Calculations on one triplet O2 molecule in vitreous GeSe2 (at one cell's bottleneck, in a ring of 10 Ge and 10 Se atoms, centred 2.5 Å from the nearest atom of the undisturbed glass, closest contact O to Se 2.89 Å) with r2SCAN+rVV10 (remark: not checked against measurements; a learned potential made the glass; the search can miss sites where the gas takes an electron or reacts; the top is approximate, as no saddle converged) yield an activation energy for permeation, from the gas phase to the top of the easiest path through the glass of 0.23 eV, an Ea for diffusion (highest transition state on the easiest route through the glass vs. the most stable site) of 0.48 eV and a ZPE correction to the permeation barrier of 0.03 eV.
With RPBE//rev-vdW-DF2, we obtain for the reaction CNH2* → CNH* + H* on Al-terminated NiAl(100) (remark: not checked against measurements) a reaction energy E_rxn, non-interacting separate adsorbates of -0.88 eV.
Calculations on hexafluorobutadiene adsorbed on Si(111), with one Cl on each top Si atom (molecular adsorbate, areal density 0.87 nm⁻²) with r2SCAN+rVV10 yield a net Bader charge of the adsorbate of -0.01 e and an adsorption-induced change in vacuum level, ΔE_vac of -0.02 eV.
With r2SCAN ΔSCF on r2SCAN+rVV10 geometries, we obtain for a Mo atom (in ClMoO2; bonded to 2 O and Cl, and to O of the surface) of reacted MoO2Cl2 (split into ClHMoO3 (with OH from the slab, with no bond to the surface) and Cl (on Zn)) on hydroxylated wurtzite ZnO(10-10) slab with surface densities of 3.0 terminal OH, 3.0 bridging OH and 3.0 H2O per nm² (at a coverage of 0.75/nm²) (remark: not checked against measurements; other products may be lower; less sure for a transition metal in a compound) a Mo 3d5/2 initial-state CLS (vs. Mo bonded to 2 O and 2 Cl in gas-phase MoO2Cl2) of -0.96 eV.
With harmonic transition-state theory on rev-vdW-DF2, we obtain for the reaction Al(N(CH3)2)I* → Al(N(CH3)2)* + I* on Al/Cu-terminated θ-CuAl2(101) (remark: this method missed its lab check on barriers; the surface itself rearranges) a log₁₀ of the forward rate constant kf (s⁻¹) at 200 °C of 9.1, a log₁₀ of the forward rate constant kf (s⁻¹) at 300 °C of 9.7, a log₁₀ of the forward rate constant kf (s⁻¹) at 400 °C of 10.1 and a log10(k_rev/s⁻¹) at 300 °C, per site at unit coverages of 9.5.
With ωB97M-V//ωB97X-D3(BJ), we obtain for gaseous W(CO)4(py) (name: tetracarbonyl(pyridine)tungsten) an energy of the optimised cation relative to the vertically ionised molecule of -0.26 eV and an E(anion//anion) − E(anion//neutral) of -0.30 eV.
With PBE0-D3(BJ)/SMD//B3LYP-D4 with no outer waters, we obtain for the aqueous conversion of [Pt(C2H6NO)(OH)3(H2O)] (octahedral, singlet, ligand bound by 1 alcohol O and 1 amine N) to [Pt(C2H7NO)(OH)4(H2O)] (octahedral, singlet, ligand bound by 1 amine N, protonated at alcohol O) (balanced by liquid water; ligand, in any protonation state: ethanolamine) (remark: not checked against measurements) a standard Gibbs energy change (ΔG°, 25 °C) of 7.5 kJ mol⁻¹.
With a collision-limit estimate on CCSD(T)//PBE0-D3(BJ), we obtain for the gas-phase reaction MgCp(OMe) → MgCp + OMe (remark: not checked against measurements) a log10 of an upper bound on the high-pressure rate constant in s⁻¹ at 200 °C of -26.6, a log10 of an upper bound on the high-pressure rate constant in s⁻¹ at 300 °C of -18.8 and a log10 of an upper bound on the high-pressure rate constant in s⁻¹ at 400 °C of -13.3.
Calculations on W_Mo in MoP (P-6m2) (rich limits from the elemental reference phases or the onset of spontaneous vacancy formation, neglecting secondary compound phases) with DFT-r2SCAN (remark: not checked against measurements) yield a dissolution energy of W from bulk W (Mo-rich) of 0.53 eV and a dissolution energy of W from bulk W (P-rich) of -0.88 eV.
Calculations on the splitting of surface-bound WCl6 into adsorbed WCl5 and one chlorine adatom on the silicon-terminated (112) face of tetragonal WSi2 precovered with 18.5 tungsten atoms per square nanometer (supercell area of 1.24 nm²) with harmonic transition-state theory on r2SCAN+rVV10//rev-vdW-DF2 (remark: the same calculation in rev-vdW-DF2 missed its lab check on clean surfaces' barriers; the layer is metastable; only an estimate, as no saddle converged) yield a log10 of the reactive sticking coefficient at 300 °C of 0.0.
Calculations on monoclinic (P21/c) HfO2 (clamped to the polar phase's (101) plane at +3% biaxial strain, in its own lowest orientation) with DFT-PBEsol (remark: not checked against measurements) yield an energy relative to the polar orthorhombic Pca2_1 film of -62.1 meV per formula unit.
With DFT-r2SCAN, we obtain for Re_Mg in ordered Mg0.25Zn0.75Se (P-43m) (ordered phase of the alloy) (remark: the spin is unsure) a number of unpaired electrons per defect of charge +3 of 2, a number of unpaired electrons per defect of charge +2 of 1, a number of unpaired electrons per defect of charge +1 of 0.0, a number of unpaired electrons per defect of charge 0 of 5, an on-site magnetic moment of Re in the +3 charge state, integrated over the PAW sphere of 1.41 Bohr magnetons and an on-site magnetic moment of Re in the +2 charge state, integrated over the PAW sphere of 0.75 Bohr magnetons.
With HSE06 on r2SCAN geometries, we obtain for an O atom (bonded to 1 In, 2 Ga and 1 Zn; 2.91 Å from the defect) at interstitial H (charge +1; as a hydroxyl; nearest metals Ga at 2.3 Å, Ga at 2.4 Å, In at 2.8 Å, Ga at 2.9 Å and In at 3.0 Å) in amorphous In-Ga-Zn-O (In:Ga:Zn = 1:2:1) (remark: such values missed their lab check; a learned potential made the glass; includes a lasting rearrangement of the glass) a C_Q (e²qQ/h) of ¹⁷O of 2.12 MHz.
With DFT-r2SCAN, we obtain for amorphous Al3O3N with one added Ga atom (q = +1, average of the lowest-energy sites of the cells) (remark: this method missed its lab check; a learned potential made the glass) a d_min(Ga–X), X = any neighbouring atom of 1.97 angstrom.
Calculations on B on Be's site next to F on O's site in wurtzite BeO (P63mc) (charge 0, C1 symmetry) with PBEsol at r2SCAN's lattice yield a minimum B-O bond distance at the defect site of 1.474 angstrom and a ⟨d(F–Be)⟩ over 3 Be neighbors of the defect F of 1.694 angstrom.
With HSE06 on r2SCAN geometries, we obtain for an H atom (neighbours Ga at 1.61 Å (which has 3 O), Ga at 1.91 Å (4 O); nearest O at 2.31 and 2.47 Å) at an O vacancy with one H 4.1 Å away (charge 0; as H on metal; the missing O was bonded to 1 In and 2 Ga; the metals nearest to the vacant site are In at 1.7 Å, Ga at 2.3 Å, Zn at 2.3 Å, Zn at 3.8 Å and Ga at 3.8 Å) in amorphous InGaZnO4 of low density (4.75 g/cm³) (remark: not checked against measurements; a learned potential made the glass; this form is never the stable one in HSE06) an isotropic hyperfine constant A_iso of ¹H of 11 MHz, a ¹H hyperfine coupling tensor principal component (smallest in magnitude) of 9.5 MHz, an intermediate-magnitude principal value of the ¹H hyperfine tensor of 10.5 MHz and a ¹H A-tensor principal value (largest by absolute value) of 12.9 MHz.
With DFT-PBEsol, we obtain for Ta diffusion along the Σ3(111)[1-10] symmetric tilt GB in fcc Cu (remark: the same calculation in r2SCAN missed its lab check) a ΔE for moving the solute from its most stable bulk Cu site to the segregation site (negative = downhill) of 0.00 eV.
Calculations on N_O in rock-salt MgO (spin magnetic moments of 0 and 1 μB in charge states +3 and +2, respectively) with HISS (remark: it has rearranged away from the named sites; a lower electronic state was found; one charge is never the lowest (negative U); the carrier changes its orbital on the way; one vibration describes it poorly; such barriers missed their lab check, and real ones can be far lower) yield an activation barrier for capture of an electron at charge +3, Marcus model of 0.64 eV, a classical activation energy for hole capture at charge +2, from the CC diagram of 0.77 eV and a Marcus hole-capture barrier, q = +2 of 0.53 eV.
Calculations on the Fe_Ga–C_O center in beta-Ga2O3 (C2/m) (charge +3, spin 2, on the Ga site with 6 O at a mean 2.00 Å and the O site with 3 Ga at a mean 1.87 Å, about Cs symmetry, nucleus: Fe with 3 O at 1.97 to 2.15 Å and 1 C at 2.49 Å, part of the defect and with the most spin) with PBEsol on HSE06 geometries yield a spin density integrated over the atom's Voronoi cell of 3.442 electrons.
Calculations on bond cleavage in CH3CH2I* yielding CH3CHI* and H* on the (111) facet of Ir after preadsorption of 1.9 C5H4Et per nm² (supercell area of 1.61 nm²) with optB88-vdW//rev-vdW-DF2 (remark: the same calculation in rev-vdW-DF2 missed its lab check on clean surfaces' barriers; any barrier to entering the layer is left out; a reactant or product has no intact minimum) yield an energy of the activated complex relative to the reactant in the gas phase of 0.11 eV.
With PBE0-D3(BJ) on a saddle from the learned potential OrbMol-v2, we obtain for the RuOF3 + GeH3F abstraction channel of the gas-phase RuOF4 + GeH3 reaction (remark: not checked against measurements; DFT didn't confirm this saddle) an electronic energy of the doublet transition state relative to the separated reactants of -234.3 kJ mol⁻¹.
With rev-vdW-DF2//r2SCAN+rVV10, we obtain for the reaction Cu* + Cl* + CF3COOH(g) → Cu(CF3COO)* + HCl(g) at a top Cu atom (originally bonded to 3 Cl) on CuCl(110) (1.60 nm² supercell) (remark: not checked against measurements; the whole slab distorted, so it may not be the real surface) an energy of reaction for ligand uptake of 0.57 eV.
Calculations on Zn2SnO4 (P4122):Mo_Sn 12.5%, 1.5×10²¹ cm⁻³ (neutral dopants in a periodic supercell, undoped r2SCAN lattice parameters, without SOC) with LAK on r2SCAN geometries (remark: not checked against measurements) yield a calculated ⟨E⟩ − Ev of the majority-spin impurity band in the bandgap of 1.66 eV, a calculated lower edge of the majority-spin in-gap impurity band relative to the VBM of 1.56 eV, a calculated height of the majority-spin in-gap dopant band top above the VB edge of 1.76 eV, a degree of filling of the spin-majority impurity band in the forbidden gap of 100 %, a Mo site-projected character of the majority-spin impurity band (IB) within the bandgap of 72 % and an in-gap IB weight on the NN atoms of Mo (majority spin, ↑) of 17 %.
With HISS, we obtain for the V_O–Ge_Si center in α-quartz SiO2 (P3221) (spin magnetic moments of 1 and 0 μB in charge states -1 and -2, respectively) (remark: the same atoms are lower as another defect) a mass-weighted displacement ΔQ between charge states -1 and -2 of 4.52 amu^½ Å and a largest atom displacement on changing charge state, -1/-2 of 0.46 angstrom.
Calculations on Ni_Cd in ordered Mg0.75Cd0.25Te (P-43m) (ordered phase of the alloy) with DD-RSH-CAM (remark: this method missed its lab check) yield a highest stable charge q of 0.00 e and a lowest stable charge state of -1 e.
Calculations on SiH3N(CH3)2* → N(CH3)2* + SiH3* on Si-terminated CoSi2(111) with 16.1 preadsorbed Si atoms/nm² (supercell area of 1.12 nm²) with optB88-vdW//rev-vdW-DF2 (remark: the same calculation in rev-vdW-DF2 missed its lab check on clean surfaces' barriers; the clean surface's value is doubtful) yield a difference in gas-referenced transition-state energy between the covered and clean surfaces (covered − clean) of -0.13 eV.
Calculations on V_O + H near the Al2O3/GaN(0001) interface (1.1 Å deep in a-Al2O3 on N-face GaN (000-1), interface 2) with HISS (remark: one site in one model; the defect moves or rebonds away from this site; the passivant doesn't stay bonded at the defect; includes a wider rearrangement of the stack; its depth differs with its charge; not checked against measurements) yield a H binding energy at fixed charge state q = 0 (free-atom reference, positive = bound) of 1.55 eV.
Calculations on a free-standing fluorite (Fm-3m) CeO2(111) slab with 6 cation layers (dopants in the surface cation layer: 1 Zr for Ce in a bare 1×2 cell of 102 Å²) with one-shot HSE06 on r2SCAN+rVV10 orbitals and geometries (remark: not checked against measurements) yield a solution energy (taking up monoclinic ZrO2 and giving off fluorite CeO2) of 0.846 eV per Zr.
Calculations on amorphous ZrO2 with one added Mg atom (q = +2, average of the lowest-energy sites of the cells) with DFT-r2SCAN (remark: a learned potential made the glass) yield a net Bader charge of Mg of 1.76 e and a total magnetization of 0.0 Bohr magnetons.
Calculations on an O atom (bonded to 3 Ga at 1.79 to 2.02 Å) in amorphous In-Ga-Zn-O (In:Ga:Zn = 1:3:2) (quenched structure 6, no defects) with r2SCAN with semicore states (remark: such values missed their lab check; a learned potential made the glass) yield a C_Q (e²qQ/h) of ¹⁷O of 6.43 MHz.
With DFT-r2SCAN, we obtain for an O atom (bonded to 1 In and 2 Ga; 3.48 Å from the defect) at interstitial H (charge +1; as a hydroxyl; nearest metals In at 2.5 Å, In at 2.6 Å, In at 2.8 Å, In at 2.9 Å and Ga at 3.1 Å) in amorphous In-Ga-Zn-O (In:Ga:Zn = 2:3:1) (remark: not checked against measurements; a learned potential made the glass; without the cell's charged background, about 0.2 eV higher per unit of positive charge; with the core hole its sign may differ) an initial-state chemical shift of the O 1s binding energy from its mean in the defect-free film of -0.25 eV and an initial-state contribution to the O 1s binding energy shift, referenced to the same atom with no defect present of 0.25 eV.
With r2SCAN+rVV10//rev-vdW-DF2, we obtain for *(CH3)2NNH2 → *CH3N(CH2)NH2 + *H on CH2CHCHCH2*-precovered Ru(0001), 2.0 CH2CHCHCH2* nm⁻² (supercell area of 1.02 nm²) (remark: the same calculation in rev-vdW-DF2 missed its lab check on clean surfaces' barriers; any barrier to entering the layer is left out) an energy of the activated complex relative to the reactant in the gas phase of -0.81 eV.